{"compound": "WReS3Se", "system": "freestanding sheet", "method": "DFT-PBEsol", "density of states within about 0.2 eV of the Fermi energy [states/eV per atom]": 0.480}
{"compound": "YCd2", "space_group": "P6/mmm", "method": "DFT (LDA)", "density of states within about 0.2 eV of the Fermi energy [states/eV per atom]": 0.725, "mean carrier speed at the Fermi energy [10⁵ m/s]": 5.303}